Computed values

## K2Ba2Pt in P3m1, no. 156
r2SCAN+rVV10 results
net magnetic moment μ: 0.00 Bohr magnetons per atom

## MgZn3Ti2O8 in P222_1, no. 17
r²SCAN results
net magnetic moment μ: 0.00 Bohr magnetons per atom

## Y2Be9Al8 in R-3m
r²SCAN results
net magnetic moment μ: 0.00 Bohr magnetons per atom

## In2GaAlP4 in Pc, no. 7
r²SCAN results
net magnetic moment μ: 0.00 Bohr magnetons per atom

## Mo2TcAl2Si4 in C222, no. 21
r²SCAN results
net magnetic moment μ: 0.00 Bohr magnetons per atom

## CsAu3 in P6/mmm
r²SCAN results
net magnetic moment μ: 0.00 Bohr magnetons per atom

## POBr9 in P2_1/m, no. 11
r2SCAN+D4 results
net magnetic moment μ: 0.00 Bohr magnetons per atom

## YCuTe2 in P3m1, no. 156
HSE06+D3 results
net magnetic moment μ: 0.00 Bohr magnetons per atom

## CsIClF in Cm
r²SCAN results
net magnetic moment μ: 0.00 Bohr magnetons per atom

## Li3Th2AgSi4 in C222, no. 21
r²SCAN results
net magnetic moment μ: 0.00 Bohr magnetons per atom

## LuZr3Ni2 in Cmmm, no. 65
r²SCAN results
net magnetic moment μ: 0.07 Bohr magnetons per atom

## CsBrO3 in R3m
HSE results
net magnetic moment μ: 0.00 Bohr magnetons per atom